Task: estimate the PET-MAD-S 1.6 (machine-learned potential) result for the (11-20) surface of HfTaN2 (space group P-6m2) (4.5 Å film).
Answer: specific surface energy 2.82 J m-2

Q: What does DFT-PBEsol give for the (010) surface of BaPd2SbBi (space group Pmm2) (17.1 Å film) (remark: doubtful: it includes the strain energy of another functional's geometry)?
A: The specific surface energy is 0.80 J m-2.

Task: estimate the DFT-PBE result for the (001) surface of lautite (CuAsS) (space group Pnma) (10.9 Å film).
Answer: specific surface energy 0.89 J m-2

Task: estimate the SevenNet-0+D3(BJ) (machine-learned potential) result for a (001) slab of bridgmanite (magnesium metasilicate) (space group Pnma) (9.5 Å film).
Answer: specific surface energy 1.78 J m-2

Task: estimate the DFT-PBE result for a (10-10) slab of LiCu2Cd (space group P6_3/mmc) (11.0 Å film) (remark: doubtful: it includes the strain energy of another functional's geometry).
Answer: specific surface energy 1.10 J m-2

Q: What does MACE-MPA-0 (machine-learned potential) give for a (100) slab of hafnium titanate (HfTiO4) (space group Pmn2_1) (5.9 Å film)?
A: The specific surface energy is 0.38 J m-2.

Q: What does DFT-PBE give for a (11-20) slab of titanium(IV) oxide (TiO2) (space group P6_222) (9.5 Å film) (remark: doubtful: it includes the strain energy of another functional's geometry)?
A: The specific surface energy is 0.67 J m-2.
In experiments on TiO2 (rutile, P42/mnm), the mean surface energy is 2.2 J/m² (anhydrous surface).

Q: What does RPBE give for a (100) slab of lithium metagermanate (Li2GeO3) (space group Cmc2_1) (9.6 Å film) (remark: doubtful: it includes the strain energy of another functional's geometry)?
A: The specific surface energy is 0.45 J m-2.